Simulation summary

According to r²SCAN+rVV10, amorphous Si55Al45 oxynitride with 38% N (remark: a learned potential made the glass; this method failed its lab check; its conductivities tend to be low) has an Allen–Feldman κ at 100 K of 0.499 W/(m K), an Allen–Feldman κ at 150 K of 0.779 W/(m K), an Allen–Feldman κ at 200 K of 0.990 W/(m K), an Allen–Feldman κ at 250 K of 1.15 W/(m K), an Allen–Feldman κ at 400 K of 1.42 W/(m K) and an Allen–Feldman κ at 500 K of 1.51 W/(m K).